| compound | symmetry | case | functional | result |
|---|---|---|---|---|
| HgIn2SnS6(110) surface | I4_1/amd, #141 | - | DFT (r2SCAN) | E_surf 0.4 J m⁻² |
| Ni5Pd4 | Immm, #71 | - | DFT (r2SCAN) | bulk modulus K 183 GPa |
| Li8Ti12B32Br | R-3m, #166 | - | DFT (r2SCAN) | shear modulus G 70 GPa; elastic modulus (E) 169 GPa |
| MgZnWO5 | C2/m | - | DFT (r2SCAN) | crystallographic density Dx 5.21 g/cm³; ΔE vs. competing phases 109 meV/atom; cohesive energy 5.46 eV per atom |
| magnesium orthovanadate | I-4, #82 | - | r²SCAN+U | net magnetic moment μ 0.0 Bohr magnetons per atom |
| Cu2SiSe3 | Cc, #9 | H interstitial (H(i)) | the study of a defect in DD-RSH-CAM (with r²SCAN's lattice and size correction) | donor ionisation energy EC − ED calculated with DD-RSH-CAM 1.24 eV; defect acceptor level above the VBM (DD-RSH-CAM) 0.79 eV; min(ET − EV, EC − ET) for the deepest defect level in DD-RSH-CAM 0.79 eV; H⁺ interstitial formation energy for EF at the top of the valence band (DD-RSH-CAM, chemical potential set by H2 gas) 0.96 eV |
| gold | P4_132, #213 | - | DFT (r2SCAN) | flatness of the crystal's equilibrium form 1; elongation of the Wulff polyhedron 1 |
| KAl7Si2F30 | C2/c, #15 | - | DFT (r2SCAN) | crystallographic density Dx 3.22 g/cm³; ΔE vs. competing phases 20 meV/atom; cohesive energy 5.25 eV per atom |